Compound, Symmetry, Case, Theory, Remark, Result
amorphous In-Ga-Zn-O (In:Ga:Zn = 3:1:1), -, "In atom (neighbours O at 2.09, 2.14, 2.20 and 2.24 Å; H at 1.82 Å; nearest metal Ga at 3.17 Å; 1.82 Å from the defect) at an O vacancy holding two H (charge +2; as one H on metal and a hydroxyl; the missing O was bonded to 3 In; nearest metals In at 1.8 Å, In at 2.5 Å, In at 2.7 Å, Zn at 3.3 Å and In at 3.5 Å)", HSE06 ΔSCF on r2SCAN geometries, "not checked against measurements; a learned potential made the glass; without the cell's charged background, about 0.2 eV higher per unit of positive charge", "E_B(In 3d) − ⟨E_B(In 3d, defect-free film)⟩ 0.18 eV"
4H-SiC, P63mc, "Mg on Si's site next to N on C's site, 4H polytype, charge -1, Cs symmetry, atom: the defect's N, with 3 Si and 1 Mg as neighbours", r²SCAN, -, "on-site force constant along the stiffest axis (all other atoms fixed) 24.8 eV/Å²; on-site force constant along the intermediate principal axis (all other atoms fixed) 23.8 eV/Å²; on-site IFC (softest axis, other atoms fixed) 16.7 eV/Å²"
Pt(MeCp)Me3 adsorbed on bare TiN(100), -, "adsorbed as the whole molecule, 0.86 per square nanometre", r2SCAN+rVV10, "partly dissociated, with a bond stretched by over 18%", adsorbate net charge from Bader analysis -1.24 e; Δφ upon adsorption 0.65 eV
a-GaZnO (Ga:Zn = 1:1), -, "O atom (neighbours Ga at 1.81 Å (which has 4 O), Zn at 1.99 Å (4 O), Zn at 2.01 Å (3 O); 2.86 Å from the defect) at an O vacancy holding one H (charge 0; as H on metal; the missing O was bonded to 1 Ga and 3 Zn; nearest metals Ga at 1.9 Å, Zn at 2.4 Å, Zn at 2.6 Å, Ga at 2.8 Å and Zn at 2.9 Å)", r²SCAN, not checked against measurements; a learned potential made the glass; this form is never the stable one in HSE06, oxygen-17 isotropic hyperfine coupling (HFC) -45.1 MHz; ¹⁷O HFC tensor principal value of least magnitude -32.1 MHz; principal ¹⁷O hyperfine coupling constant of intermediate magnitude -32.2 MHz; largest-magnitude principal value of the ¹⁷O hyperfine tensor -71.2 MHz
the first transition state in the aqueous cleavage of the Si-Ge bond of SiH2(GeH3)-GeH3 (a cluster model of SiGe) by H3PO4, -, "3 further explicit waters, etchant at 1 mol/L, direct path with no adduct; at this point: Si-O forms and Si-Ge breaks", ωB97M-V/SMD//B3LYP-D4, -, Si-Ge WBO (bond to leaving group) 0.06; partial charge on the central Si from IAO population analysis 0.82 e; IAO atomic charge on the departing Ge atom -0.39 e; Wiberg index for the partially formed Si-O bond 0.62
"RuAl film grown by thermal ALD from successive RuCl4, Al(CH3)2Cl and H2 exposures, in that order, on Al-terminated RuAl(100)", -, "doses: 10 Pa for 2 s then 100 Pa for 10 s then 100 Pa for 10 s, with 5 s purges", a mean-field microkinetic model on r2SCAN+rVV10//rev-vdW-DF2 (worse than guessing on published processes), "this model missed its lab check; growth from the precursor alone may be false; the precursor may be bound too weakly, as this method favours another spin; saturation is unsure, as dense layers rebuild the surface; self-limited growth, off the film's composition, with solid C favoured", net Al growth per cycle at 200 °C 0.00 atoms/nm²; net Ru growth per cycle at 200 °C 3.2 atoms/nm²
low quartz (SiO2), -, boron substituting for silicon, r²SCAN, -, Bader charge of the B atom in charge state -1 2.49 e
Nb(110) (clean surface), -, -, r2SCAN on r2SCAN+rVV10 geometries, -, electron work function 4.56 eV